First-principles data

V_O–F pair near the amorphous Al2O3/1L MoS2 heterointerface, depth in a-Al2O3 = 1.5 Å, relative to interface 1 by HISS (remark: one site in one model; includes a wider rearrangement of the stack; a lower structure may be missing; not checked against measurements) -> passivation reaction energy (exothermic negative), exchanging atoms with F2 gas molecules, Fermi level at mid-gap of monolayer MoS2 -4.29 eV, passivation reaction energy (negative if exothermic) from HF, releasing 1/2 H2 (Fermi level at mid-gap of monolayer MoS2) -1.25 eV
an N dangling bond (backed by two Si and one Ga) with added F near the interface of Si3N4 on the polar faces of Al0.25Ga0.75N, 1.1 Å into the amorphous Si3N4 from interface 1, the metal face, (0001), of Al0.25Ga0.75N against Si3N4 by r2SCAN (remark: one site in one model; the site was built around H, so may be tight; a lower structure may be missing; the passivant doesn't stay bonded at the defect; the defect moves or rebonds away from this site; not checked against measurements) -> final-minus-initial energy of the passivation reaction, exchanging atoms with molecular F2, at E_F = E_v + E_g/2 of Al0.25Ga0.75N -0.77 eV, passivation energy ΔE_pass with HF as precursor and 1/2 H2 as by-product (negative = exothermic), E_F at midgap of Al0.25Ga0.75N 2.05 eV
O vacancy with added 2 F near the interface of Al-doped HfO2/SiO2 on Si(001), 0.5 Å into the amorphous SiO2 from interface 2, the first interface of SiO2 with HfO2 by HSE06 (remark: one site in one model; not checked against measurements) -> passivation reaction energy referenced to molecular F2 (E_F at Si mid-gap, negative = exothermic) -8.46 eV, passivation reaction energy (negative if exothermic) from 2 HF, releasing H2 (Fermi level at mid-gap of Si) -2.65 eV
Ge dangling bond (backed by two Ge and one Si) with added F near the interface of SiO2 on relaxed Si0.25Ge0.75(001), 0.5 Å deep in Si0.25Ge0.75, measured from interface 2 by r2SCAN (remark: one site in one model; the site was built around H, so may be tight; a lower structure may be missing; not checked against measurements) -> final-minus-initial energy of the passivation reaction, exchanging atoms with molecular F2, at E_F = E_v + E_g/2 of Si0.25Ge0.75 -3.67 eV, passivation energy ΔE_pass with HF as precursor and 1/2 H2 as by-product (negative = exothermic), E_F at midgap of Si0.25Ge0.75 -0.86 eV
O vacancy plus F close to the interface between SiO2 and the (1-100) face of GaN, depth in a-SiO2 = 0.7 Å, relative to interface 1 by HSE06 (remark: one site in one model; not checked against measurements) -> final-minus-initial energy of the passivation reaction, exchanging atoms with molecular F2, at E_F = E_v + E_g/2 of GaN -4.90 eV, passivation energy ΔE_pass with HF as precursor and 1/2 H2 as by-product (negative = exothermic), E_F at midgap of GaN -2.00 eV
an O vacancy with added F near the interface of amorphous SiO2 on β-Ga2O3(-201), 1.0 Å into the β-Ga2O3 from interface 1 by HISS (remark: one site in one model; not checked against measurements) -> passivation reaction energy (negative if exothermic) exchanging atoms with F2 molecules (Fermi level at mid-gap of β-Ga2O3) -5.20 eV, passivation reaction energy (negative if exothermic) from HF, releasing 1/2 H2 (Fermi level at mid-gap of β-Ga2O3) -2.16 eV
•In≡As2O dangling bond with an added F, near the Al2O3/InAs(001) interface with In termination, bottom cation-terminated (001) InAs/Al2O3 interface #2, site 0.5 Å into InAs by HISS (remark: one site in one model; a nearby site is lower; a lower state of another sort isn't counted; the site was built around H, so may be tight; a lower structure may be missing; the passivant also bonds to other atoms; includes a wider rearrangement of the stack; not checked against measurements) -> final-minus-initial energy of the passivation reaction, exchanging atoms with molecular F2, at E_F = E_v + E_g/2 of InAs -3.56 eV, passivation energy ΔE_pass with HF as precursor and 1/2 H2 as by-product (negative = exothermic), E_F at midgap of InAs -0.52 eV
V_O–F complex near the Si(001)/HfO2 interface, interface 1 (upper Si(001) against HfO2) + 6.5 Å into a-HfO2 by HISS (remark: one site in one model; a lower structure may be missing; not checked against measurements) -> passivation reaction energy referenced to molecular F2 (E_F at Si mid-gap, negative = exothermic) -5.83 eV, reaction energy for passivation by HF with release of 1/2 H2 (E_F at Si mid-gap, negative = exothermic) -2.79 eV
regular Si–Si bond with an extra F near the interface of SiO2 on Si0.5Ge0.5(001) at its own relaxed lattice constant, 0.7 Å deep in Si0.5Ge0.5, measured from interface 2 by HISS (remark: one site in one model; not checked against measurements) -> final-minus-initial energy of the passivation reaction, exchanging atoms with molecular F2, at E_F = E_v + E_g/2 of Si0.5Ge0.5 -3.04 eV, passivation energy ΔE_pass with HF as precursor and 1/2 H2 as by-product (negative = exothermic), E_F at midgap of Si0.5Ge0.5 0.00 eV
near-interface V_As–F defect at Al2O3 on the cation-terminated In0.5Ga0.5As(001) surface, interface 1 (cation-terminated upper (001) face of In0.5Ga0.5As under Al2O3), 2.0 Å into In0.5Ga0.5As by r2SCAN (remark: one site in one model; includes a wider rearrangement of the stack; not checked against measurements) -> final-minus-initial energy of the passivation reaction, exchanging atoms with molecular F2, at E_F = E_v + E_g/2 of In0.5Ga0.5As -3.78 eV, passivation energy ΔE_pass with HF as precursor and 1/2 H2 as by-product (negative = exothermic), E_F at midgap of In0.5Ga0.5As -0.97 eV
•In≡P2O dangling bond with an added F, near the Al2O3/InP(001) interface with In termination, interface 1 (cation-terminated upper (001) face of InP under Al2O3), 0.4 Å into InP by HSE06 (remark: one site in one model; includes a wider rearrangement of the stack; the site was built around H, so may be tight; a lower structure may be missing; the passivant also bonds to other atoms; not checked against measurements) -> final-minus-initial energy of the passivation reaction, exchanging atoms with molecular F2, at E_F = E_v + E_g/2 of InP -3.64 eV, passivation energy ΔE_pass with HF as precursor and 1/2 H2 as by-product (negative = exothermic), E_F at midgap of InP -0.73 eV
O vacancy with added 2 F near the interface of SiO2 on Si0.75Ge0.25(110) strained to Si, depth in a-SiO2 = 0.3 Å, relative to interface 1 by HISS (remark: one site in one model; not checked against measurements) -> final-minus-initial energy of the passivation reaction, exchanging atoms with molecular F2, at E_F = E_v + E_g/2 of Si0.75Ge0.25 -8.60 eV, passivation reaction energy (negative if exothermic) from 2 HF, releasing H2 (Fermi level at mid-gap of Si0.75Ge0.25) -2.51 eV